compound  symmetry  theory  remark  electron effective mass m* [m_0]
GaAl3AsSb3  R3m  AM05  doubtful: the gap is so narrow that the bands may be inverted  0.05
tetragonal InLiS<sub>2</sub>  P-4m2  r²SCAN  -  0.25
rhombohedral LiN<sub>3</sub>  R-3m  mBEEF  -  1.69
tetragonal ZnAu<sub>2</sub>Cl<sub>4</sub>  I-42m  PBEsol  -  0.27
ordered BeHg₀.₅Zn₀.₅S₂  #156  PBEsol  -  0.24
triclinic BaB<sub>2</sub>SiS<sub>6</sub>  P1  r²SCAN  -  0.53
cubic HgKRbTe  F-43m  rMS-RPBEl  -  0.41
rhombohedral Mg<sub>5</sub>S<sub>2</sub>SeTe<sub>2</sub>  R3m  HSE06  -  0.24
NiNbVO6  P1  HSE06  doubtful  2.38
monoclinic CaSrSe<sub>4</sub>  P2/c  r²SCAN+D4  -  0.52
monoclinic Zn<sub>3</sub>CdS<sub>2</sub>Te<sub>2</sub>  Pm  r²SCAN  -  0.15
orthorhombic ZnCa<sub>2</sub>SSe<sub>2</sub>  Cmc2<sub>1</sub>  PBEsol  -  0.29
monoclinic Nb<sub>2</sub>MgO<sub>6</sub>  C2/m  r²SCAN  doubtful  1.50
orthorhombic CdCuCsS<sub>2</sub>  Cmme  TPSS  -  0.38
rhombohedral MgRbAs<sub>3</sub>O<sub>6</sub>  R3  PBEsol+D3  -  0.95
Mg2HgZnTeSe3  Pmm2  PBEsol  -  0.10
monoclinic SnThCs<sub>2</sub>S<sub>4</sub>  P2/m  r²SCAN+SOC  -  0.67
K2CaGeO4  I-4  BEEF-vdW  -  0.46
trigonal Zn<sub>3</sub>MgSe<sub>2</sub>Te<sub>2</sub>  P3m1  r²SCAN  -  0.15
tetragonal SnSi<sub>5</sub>C<sub>6</sub>  P-4m2  r²SCAN  doubtful: two programs disagree under PBEsol  0.29
monoclinic TaRbSI<sub>4</sub>  C2  r²SCAN+D3(BJ)  doubtful  1.11
TaNb2S6H3  Cm  r²SCAN+D3(BJ)  doubtful  1.01
tetragonal B<sub>2</sub>CTe  I-42d  r²SCAN  -  0.26
rhombohedral SnGeBi<sub>2</sub>Te<sub>5</sub>  R3m  rVV10  doubtful: the gap is so narrow that the bands may be inverted  0.19
trigonal Mg<sub>3</sub>HgS<sub>2</sub>Te<sub>2</sub>  P3m1  LDA  -  0.12
BaZrV2O8  P-3m1  BEEF-vdW  -  1.20
tetragonal Bi<sub>2</sub>Ca<sub>5</sub>O<sub>2</sub>  P4/mmm  optB86b-vdW  -  0.18
ZnIn2SnP4  I-42m  PBEsol+D3(BJ)  -  0.07
BaMgOS  P63mc  mTASK  -  0.77
monoclinic TlNa<sub>2</sub>KBrCl<sub>3</sub>  Pm  r²SCAN  -  0.75
monoclinic Ca<sub>2</sub>Sr<sub>3</sub>BaO<sub>6</sub>  C2/m  r²SCAN  doubtful  0.54
orthorhombic Zn<sub>3</sub>CdSTe<sub>3</sub>  Amm2  PBEsol  -  0.10